First-principles data

* bare Ru(0001), surface Ru atom (bonded to 9 Ru, and to 2 C of the adsorbate; level with the adsorbate-free surface's top heavy atom; one of 2 alike) beside the adsorbed product of the step Ru(EtCp)2 → C14H17Ru* + H* (Ru(EtCp)2 dissociates at a C-H bond of an ethyl's CH3), coverage 0.99 per nm²: r²SCAN on r²SCAN+rVV10 geometries (remark: the product may have lower forms) Bader charge of Ru (ground state) 0.05 e, Bader charge of Ru (with the core hole, counting its charge) -0.23 e